At the r2SCAN meta-GGA level, the (0001) surface of IrCu2 in P-3m1, no. 164 (t_film = 6.3 Å) shows a mean nearest-neighbour (NN) spacing of 2.629 angstrom, a slab thickness between the outermost nuclei of 4.284 angstrom and a minimum nearest-neighbour distance of 2.629 angstrom.